r²SCAN with HSE06's shift predicts that Sn0.58Zn0.28Ga0.14O1.65 glass (remark: a learned potential made the glass) has a n(633 nm) of 2.025.